Simulation summary

rev-vdW-DF2//r2SCAN+rVV10 run on wurtzite ZnO(0001) with a bridging hydroxyl coverage of 5.6 OH/nm², reaction O-H* + GaEt3 → O-GaEt2* + C2H6 (first ligand exchange), slab model with a 1.08 nm² lateral cell (remark: r2SCAN+rVV10 missed its lab check on barriers; the polar slab has an unscreened field) finished: back-reaction barrier (largest minimum-to-saddle climb) = 1.50 eV
RPBE run on germanium dangling bond with three silicon neighbors near the interface between SiO2 and relaxed Si0.75Ge0.25(001), 0.5 Å into the Si0.75Ge0.25 from interface 2, total charge 0, reaction: Ge• + HF → Ge-F + H (remark: one path at one site in one model; the released atom ends up bonded, not free; the products have a lower arrangement; not checked against measurements) finished: Ea,rev = 1.13 eV, energy difference between final and initial states, E_f − Ei = 0.05 eV
rev-vdW-DF2//r2SCAN+rVV10 run on hydroxylated monoclinic ZrO2(-111), with 2.3 terminal OH, 2.3 bridging OH and 2.3 H2O per nm², reaction O-H* + Hf(NEtMe)4 → O-Hf(NEtMe)3* + HNEtMe (first ligand exchange), 1.33 nm² cell (remark: r2SCAN+rVV10 missed its lab check on barriers; a higher saddle may lie on the way; the saddle covers only a later part of the step; the saddle covers only part of the step) finished: Eb,rev referenced to the adsorbed products = 0.59 eV
HSE06-D3(BJ)//r2SCAN+rVV10 with a ωB97M-V cluster correction run on hydrogen-terminated germanium (111) with one Ge-H bond per top-layer atom, etch step (*Ge)GeF3 + HF(g) + HF(g) → *GeH + GeF4(g) + HF(g) (HF breaking the last Ge-Ge back bond, with a second HF as the proton's relay; once the site has reacted with 2 HF), simulation box with 1.25 nm² in-plane area (remark: r2SCAN+rVV10 missed its lab check on barriers; may include the relief of strain in an etched pit; other bonds change too) finished: activation barrier in the backward direction from an intermediate = 1.13 eV
HISS run on HfO2/Si(001) interface with a nearby oxygen vacancy, 6.5 Å into the amorphous HfO2 from interface 1, the upper (001) face of Si against HfO2, total charge 0, reaction: the O vacancy + H2 → 2 H on its cations (remark: one path at one site in one model; the H2 is bound to the site; a doubtful saddle; no saddle lies above both ends; not checked against measurements) finished: Ea,rev = 2.20 eV
DFT (r2SCAN) run on interfacial As dangling bond (two Ga and one As back-bond) in Al2O3 on As-terminated GaAs(001), 1.6 Å into the GaAs from interface 2, the lower As-terminated (001) face of GaAs against Al2O3, total charge 0, reaction: As-H + H2O → As-OH + H2 (remark: one path at one site in one model; a route with other bond changes is lower; an end point may not be fully relaxed; more than one step, with one saddle converged; a lower spin state wasn't relaxed; not checked against measurements) finished: Ea,rev = 1.98 eV
RPBE//r2SCAN+rVV10 run on beta-ZrF4 (100), ligand transfer F* + CCl4 → Cl* + CFCl3, which hands Cl to a top Zr atom (originally bonded to 6 F), periodic surface cell, 1.54 nm² in area (remark: r2SCAN+rVV10 missed its lab check on barriers) finished: reverse barrier height referenced to the adsorbed products = 0.06 eV
r2SCAN+rVV10 run on SiO2(10-10) α-quartz surface bearing 7.6 vicinal silanols/nm², reaction O-H* + SiMe3(NMe2) → O-SiMe3* + HNMe2 (first ligand exchange), slab model with a 1.31 nm² lateral cell (remark: this method missed its lab check on barriers; a barrierless path may exist; a higher saddle may lie on the way; a lower path may exist; other bonds change too; the saddle covers only a later part of the step; the saddle covers only part of the step) finished: Eb,rev referenced to the adsorbed products = 1.71 eV